DFT results

r²SCAN+SOC gives ScRh$_{4}$Al$_{3}$ (space group R$\bar{3}$m) a cell volume per atom of 14.0 Å3/atom.